Calculated properties

hexagonal AgCu7 (P-6m2) by GFN1-xTB (tight binding) → wavenumber of the lowest-lying optical phonon at the Brillouin zone centre (negative if imaginary) -68.62 cm⁻¹
rhombohedral KTaO2 (R3m) by SevenNet-l3i5 (machine-learned potential) → C44 56.21 GPa, Poisson's ratio (Voigt–Reuss–Hill average) 0.302, v_L (polycrystal) 5.622 km s⁻¹, aggregate shear-wave velocity V_S 2.993 km s⁻¹, Debye temperature from elastic constants 425.4 K